Simulation summary

Crystal  Space group  Method  D(E) averaged from about 0.2 eV below to about 0.2 eV above E$_F$ [states/eV per atom]  Hill-averaged shear modulus G$_H$ [GPa]  E$_{Hill}$ [GPa]  Single-crystal elastic constant C11 [GPa]  Single-crystal elastic constant C12 [GPa]  Single-crystal elastic constant C13 [GPa]
Zr$_4$CSb$_2$As  No. 164  PBEsol  0.550  48.38  129.3  154.3  112.0  114.8